Computed values

We ran HSE12s on the Hg$_{4}$CdSSe$_{4}$ (010) surface (Imm2, no. 44) (4.3 Å film) (remark: doubtful: it includes the strain energy of another functional's geometry) and found that its surface energy γ is 0.16 J/m².

When the (001) surface of ZrVGe (I4/mmm) (14.4 Å film) is calculated with vdW-DF-C09 (remark: doubtful: it includes the strain energy of another functional's geometry), the surface energy γ is 2.12 J/m².